We ran DFT (r2SCAN) on a (001) slab of monoclinic AgPd3Zn in No. 12 (thickness t = 7.0 Å) and found that its theoretical E_gap is 0.00 eV.
When Ba2Au3Ge in Pmm2 is calculated with DFT (r2SCAN), the N(E) within ~0.4 eV of EF is 0.504 states/eV per atom.
We ran HSEsol on a (100) slab of tetragonal Ta8Ti in No. 139 (thickness t = 4.9 Å) and found that its theoretical E_gap is 0.00 eV.
We ran hybrid DFT (HSE06) on a (101) slab of tetragonal Fe2MnNi3 in No. 129 (thickness t = 9.9 Å) and found that its N(E) within ~0.2 eV of EF is 0.329 states/eV per atom, its spin polarization near the Fermi level is -17.08 % and its highest spin magnetic moment among all atomic sites is 4.166 Bohr magnetons.
We ran r²SCAN+SOC on a neutral Pt-on-Rh antisite defect in tetragonal BPt2Rh4Sc2 in No. 139 (periodic cell with 36 atoms) and found that its N(E) within ~0.4 eV of EF is 0.606 states/eV per atom.
We ran rigid-ion Morse (force field) on monoclinic O7Sc2Zr2 in No. 12 and found that its atomic volume is 15.1 A^3/atom.
When the (100) surface of Zr2N2O in I4/mmm (12.0 Å film) is calculated with DFT (r2SCAN), the CBM depth below vacuum is 2.48 eV.
When a neutral Ga-on-Y antisite defect (14-fold site) in rhombohedral Ag2GaInY4 in No. 166 (supercell size: 32 atoms, reference: pure elements) is calculated with optPBE-vdW (remark: doubtful: it includes the strain energy of another functional's geometry), the formation energy is 0.75 eV.